Within GGA-PBEsol, B19 AuCd (Pmma) (r2SCAN structure, axes b < a < c) is found to have a Sharvin conductance per unit area through the (111) plane of 0.793 ×10¹⁵ S/m².
the gas-phase reaction BH2(NMe2) → BH + HNMe2 was studied in r2SCAN-D4//PBE0-D3(BJ) (remark: not checked against measurements; the saddle lies below the separated products; the program warned about an electronic state), where its ΔH‡ (298 K), one step equals 432.2 kJ mol⁻¹.
Within r²SCAN, the 15 O atoms (those within 4 Å of the defect) at an O vacancy holding two H (charge 0; as two H on metals; the missing O was bonded to 3 In and 1 Ga; nearest metals Ga at 1.9 Å, In at 2.3 Å, In at 2.6 Å, In at 2.6 Å and Ga at 3.3 Å) in a-InGaZnO (In:Ga:Zn = 2:1:2) (remark: not checked against measurements; a learned potential made the glass) is found to have an average initial-state O 1s core-level binding energy shift relative to the same atoms in the defect-free structure of 0.10 eV.
the reaction AlF* → Al* + F* on Al-terminated γ-TiAl(110) was studied in rev-vdW-DF2 (remark: the saddle has no imaginary mode on a rigid slab), where its breaking Al-F bond distance at the TS equals 2.91 Å, its net Bader charge of the adsorbate at the transition state equals -1.09 e and its ΔZPE‡ (forward) equals -0.02 eV.
A N_Si-In_Si pair in Si-I (charge 0, atom: N with 3 Si at 1.91 to 1.92 Å and 1 In at 2.51 Å, part of the defect) was studied in HSE06 ΔSCF on r2SCAN geometries (remark: such values missed their lab check; one k-point can split like atoms by about 0.3 eV), where its N 1s XPS chemical shift vs. N on the Si site (q = -1) equals 1.26 eV.
a parallel bilayer of CdI2-type CaCl2 on InSe sliding from AbbA BcA to AbbA CaB stacking (sites lettered from the bottom, anions in capitals, strained to a common lattice) was studied in r2SCAN+rVV10 (remark: not checked against measurements), where its sliding barrier (out of AbbA CaB stacking) equals 18.38 meV per unit cell, its sliding barrier per area (out of AbbA CaB stacking) equals 1.309 meV/Å², its sliding barrier (out of AbbA BcA stacking) equals 14.49 meV per unit cell and its peak interlayer shear stress (out of AbbA CaB stacking) equals 285 MPa.
a substrate-free Hf₀.₅Zr₀.₅O₂ film with a thickness of 5 cation layers, cut parallel to the (111) plane of the polar Pca21 crystal (polar axis c, Hf and Zr in alternate planes, with 1 × (3 O replaced by 2 N) on each face per 45 Å² cell) was studied in r2SCAN+rVV10 (remark: not checked against measurements; the k-mesh can miss a band edge), where its ionization potential of the positively poled surface equals 4.79 eV, its ionization potential of the negatively polarized surface equals 6.08 eV, its electron affinity (positive polarization face) equals 2.03 eV, its χ (P⁻ surface) equals 3.32 eV and its theoretical bandgap (counting any surface states) equals 2.76 eV.
An O atom (bonded to 3 In and 1 Zn; 2.55 Å from the defect) at interstitial H (charge -1; as H on metal; nearest metals In at 2.0 Å, In at 2.0 Å, In at 2.5 Å, In at 3.0 Å and Zn at 3.1 Å) in amorphous In-Ga-Zn oxide (In:Ga:Zn = 10:1:1) was studied in r²SCAN (remark: not checked against measurements; a learned potential made the glass; usually not the lowest form at this charge; without the cell's charged background, about 0.2 eV higher per unit of positive charge; with the core hole its sign may differ), where its initial-state O 1s core-level shift (CLS) from the mean O binding energy in the defect-free film equals -0.30 eV and its change in the atom's initial-state O 1s binding energy on introducing the defect equals -0.25 eV.
the tetragonal (P42/nmc) phase of HfO₂ doped with Sc on 12.5% of cation sites, with 3.12% of the O sites vacant for charge compensation (clamped to the polar phase's (111) plane at -2% biaxial strain, in its own lowest orientation, one quasi-random Hf28Sc4O62 cell) was studied in r2SCAN+rVV10 (remark: the tetragonal cell is distorted, and is tetragonal only on average), where its average dynamical charge of Sc, Born (transverse) equals 3.89 e, its average dynamical charge of Hf, Born (transverse) equals 5.19 e and its average dynamical charge of O, Born (transverse) equals -2.60 e.
Within PBEsol ΔSCF on r2SCAN+rVV10 geometries, a surface O atom (bonded to H, and to P of the adsorbate; 1.8 Å above the adsorbate-free surface's top heavy atom) beside reacted PH3 (split into HP (on Ir and O), OH (with O from the slab, with no bond to the surface) and H (on Ir)) on Ir(111), with a quarter layer of O in fcc hollows (2×2) (coverage 0.98 per nm²) (remark: its lab check passed, but had no case like this; other products may be lower) is found to have a binding energy of the O 1s photoemission line (zero at the Fermi level, calibrated using one measured line) of 531.97 eV.
the gas-phase ion-pair formation e⁻ + SiH2(NH2)2 → SiH2(NH2)⁺ + NH2⁻ + e⁻ was studied in ωB97M-V//ωB97X-D3(BJ) (remark: not checked against measurements), where its reaction threshold energy from thermochemistry at 0 K equals 10.51 eV.
Within GGA-PBEsol, the band of the scissor of NH2 bonded to Si (9 modes per cell) on β-Si₃N₄(0001) with 6.0 NH₂/nm² and 6.0 NH/nm² (1.5 nm² cell) (remark: such values missed their lab check in r2SCAN+rVV10) is found to have an intensity-weighted band center in the harmonic approximation of 1453 cm^-1.
GaN (P6₃mc) (wurtzite structure, under a constant hydrostatic tension of 2 GPa, in shear on (0001) along [1-100], other stresses relaxed, stress and strain counted from the hydrostatic state) was studied in r²SCAN, where its frequency of the softest non-translational phonon mode in a small supercell under 31.5% shear strain (negative values denote imaginary modes) equals 1.32 THz.
the conversion of adsorbed Al(CH₃)₂Cl₂ and adsorbed Rh(PF₃)₂ into adsorbed Rh(CH₃)(PF₃)₂ and adsorbed Al(CH₃)Cl₂ on Al/Rh-terminated RhAl(110) was studied in rev-vdW-DF2, where its breaking Al-C bond distance at the TS equals 3.42 Å, its length of the forming C-Rh bond in the transition state equals 2.20 Å, its magnitude of the imaginary vibrational wavenumber at the saddle point, slab kept rigid equals 35 cm^-1, its net Bader charge of the adsorbate at the transition state equals -1.06 e and its ΔZPE‡ (forward) equals 0.00 eV.
The reaction Ru(PhEt)(Et-chd) → C16H21Ru* + H* (by C-H scission; Ru(PhEt)(Et-chd) = (1-ethyl-1,4-cyclohexadiene)(ethylbenzene)ruthenium) on clean (111) facet of Pt (1.07 nm² cell) was studied in rev-vdW-DF2//r2SCAN+rVV10 (remark: r2SCAN+rVV10 missed its lab check on barriers; crowded by its periodic images; its electronic state is in doubt), where its transition-state energy relative to the separated reactants equals -1.98 eV.
a 6-layer stack of WS2 in AbA BcB CaC AbA BcB CaC stacking (sites lettered from the bottom, anions in capitals) was studied in rev-vdW-DF2 with spin-orbit coupling (remark: not checked against measurements), where its average electrostatic potential at the atoms of layer 2 relative to those of layer 1 (layers numbered from the bottom) equals -51.7 mV, its average electrostatic potential at the atoms of layer 3 relative to those of layer 2 (layers numbered from the bottom) equals -60.6 mV, its average electrostatic potential at the atoms of layer 4 relative to those of layer 3 (layers numbered from the bottom) equals -60.7 mV, its average electrostatic potential at the atoms of layer 5 relative to those of layer 4 (layers numbered from the bottom) equals -60.7 mV and its average electrostatic potential at the atoms of layer 6 relative to those of layer 5 (layers numbered from the bottom) equals -68.4 mV.
Na interstitial in a-Al₂SiO₅ (charge +1, mean over cells) was studied in r²SCAN (remark: not checked against measurements; a learned potential made the glass), where its effective migration barrier over 10 Å, measured from the lowest site equals 1.60 eV.
An ordered alloy with Sc substituting for 1 of 8 Al atoms in AlN (P6₃mc) (wurtzite structure, neutral Al7ScN8 cell of symmetry P3m1, in tension along [0001], other stresses relaxed) was studied in HSE06 on r2SCAN geometries (remark: not checked against measurements; earlier instabilities weren't tested), where its theoretical tensile strength (estimated at the strain of the r2SCAN stress peak) equals 36.2 GPa.
Within transition-state theory on rev-vdW-DF2//r2SCAN+rVV10, the reaction O-[C5H13O2Si]* + HfI4 → O-HfI3* + [C5H13O2Si]I at a full inhibitor layer of trimethoxy(propyl)silane (bound by Si(nPr)(OMe)3 + H* → SiC5H13O2* + CH4O; 2.8 per nm²), less one molecule per cell, on amorphous SiO₂ surface bearing 4.1 OH groups per nm² (1.45 nm² cell, gas at 10 Pa) (remark: not checked against measurements; one patch of a glass that a learned potential made; the slab has a lower form; with estimated vibrations) is found to have a log₁₀ of the net reaction rate per surface site (s⁻¹) at 150 °C, side reactions ignored of -12.7, a log₁₀ of the net reaction rate per surface site (s⁻¹) at 250 °C, side reactions ignored of -10.4 and a log₁₀ of the net reaction rate per surface site (s⁻¹) at 350 °C, side reactions ignored of -8.9.
Within DFT-LDA, polar orthorhombic (Pca21) HfO2 with Mn on 6.25% of the cation sites and compensating vacancies on 3.12% of the O sites (stress-free, one quasi-random Hf30Mn2O62 cell) is found to have a ⟨ε^S⟩, static relative permittivity of 21.0, a static dielectric constant along the long a axis at fixed strain of 18.8, an ε_22(0), electronic plus ionic, at fixed strain of 22.2 and a static k value along the polar c axis at fixed strain of 22.1.
the gas-phase abstraction TS for RhCl(PF₃)₂ + H → Rh(PF₃)₂ + HCl (doublet path) was studied in ωB97X-D3(BJ), where its breaking Rh–Cl bond length equals 2.39 Å, its Rh-Cl Mayer bond order (breaking bond) equals 0.62, its length of the developing hydrogen–chlorine bond equals 1.57 Å and its Mayer bond order between the bond-forming H and Cl atoms equals 0.47.
The band of the Si-H stretch of SiH bonded to three Ge (one mode per cell) at the reacting site after the step Si-H* + Hf(NMe2)4 → Si-Hf(NMe2)3* + HNMe2 on Si₀.₅Ge₀.₅(100)-(2×1):H (one H bonded to each dimer atom) (1.2 nm² cell) was studied in r2SCAN+rVV10 (remark: not checked against measurements; this method's intensities are noisy on Si and Ge, and weak ones by twofold or more; one random arrangement of the alloy; the product may have lower forms), where its per-cell infrared absorption intensity for light polarized normal to the surface equals 16 km/mol.
substitutional F at the O site in amorphous InGaZnO₄ (at an O site originally bonded to Ga at 1.92 Å, Zn at 2.00 Å, Ga at 2.11 Å, In at 2.25 Å, Fermi level at the conduction band minimum, against ½F2 and ½O2) was studied in r²SCAN (remark: a learned potential made the glass; not checked against measurements; one site in one model), where its formation energy at charge +1 equals -1.12 eV.
PH3 adsorbed on amorphous Al2O3 with 7.2 F per nm² (coverage 0.90 per nm², intact) was studied in r2SCAN+rVV10 (remark: one small patch, and a learned potential made the glass; the surface is metastable, as it has a lower form), where its shortest bond from adsorbate P to surface Al equals 2.54 Å and its largest change in P–H bond distance upon adsorption equals -0.012 Å.
atomic C adsorbed on Si-terminated MnP-type RhSi(011) (axes b < a < c) was studied in r2SCAN+rVV10//rev-vdW-DF2 (remark: the same calculation in rev-vdW-DF2 missed its lab check), where its formation energy w.r.t. CH₄(g) + H₂(g) equals 3.09 eV.
the decomposition of Al(CH₃)* to Al* + CH₃* over Mo(111) was studied in r2SCAN+rVV10//rev-vdW-DF2 (remark: the same calculation in rev-vdW-DF2 missed its lab check), where its activation energy from the adsorbed reactant equals 0.33 eV.
Within PBEsol + defect scattering theory, Oᵢ in Mo₃Al (Pm-3n) (remark: not checked against measurements) is found to have a specific residual resistivity (dilute limit) of 23.0 μΩ cm per at.%.
the aqueous conversion of [Pb(HO2)(H2O2)(OH)] (distorted trigonal pyramidal, singlet, ligand bound by 1 O and 1 OH, protonated at O ×2 and coordinated O) to [Pb(HO2)2(H2O)2] (seesaw, singlet, ligand bound by 2 O, protonated at O ×2) (balanced by liquid water; ligand, in any protonation state: peroxide) was studied in LC-ωPBE-D3(BJ)/SMD//B3LYP-D4 with no outer waters (remark: not checked against measurements), where its standard Gibbs free energy change at 25 °C equals 16.9 kJ mol⁻¹.
gaseous Mn(OH)(CO)3 (name: tricarbonyl(hydroxo)manganese) was studied in PBE0-D3(BJ)//ωB97X-D3(BJ) (remark: not checked against measurements), where its AIE equals 7.25 eV.
gaseous YBr2 (name: yttrium dibromide) was studied in binary-encounter-Bethe (BEB) theory on Hartree-Fock orbitals with an ωB97M-V threshold (remark: not checked against measurements; Hartree-Fock's electronic state may differ from DFT's), where its total electron impact ionisation cross-section at 50 eV equals 12.9 Å², its total electron impact ionisation cross-section at 70 eV equals 12.8 Å², its total electron impact ionisation cross-section at 100 eV equals 11.8 Å², its total electron impact ionisation cross-section at 200 eV equals 8.78 Å², its total electron impact ionisation cross-section at 500 eV equals 4.91 Å² and its total electron impact ionisation cross-section at 1000 eV equals 2.92 Å².
the gas-phase ion-pair formation e⁻ + PdCp(allyl) → Pd(allyl)⁺ + Cp⁻ + e⁻ was studied in ωB97M-V//ωB97X-D3(BJ) (remark: not checked against measurements), where its reaction threshold energy from thermochemistry at 0 K equals 7.59 eV.
the product complex for the gas-phase ligand-exchange reaction AlH(CH₃)₂ + Si₂H₆ → AlH₂(CH₃) + CH₃SiH₂SiH₃ (singlet) was studied in ωB97X-D3(BJ), where its length of the Al–C bond that is cleaved in the reaction equals 3.61 Å, its aluminum-carbon bond order from Mayer analysis for the bond that the reaction breaks equals 0.00, its length of the Si–H bond that is cleaved in the reaction equals 2.80 Å, its silicon-hydrogen bond order from Mayer analysis for the bond that the reaction breaks equals 0.03, its d(Al–H) for the bond formed by the reaction equals 1.60 Å and its bond order (Mayer) of the Al–H bond formed on going from reactants to products equals 0.87.